MgZr₃N₄ (100) (I4/mmm, No. 139), 11.3 Å thick film; vdW-DF3-opt1; work function: 2.5 eV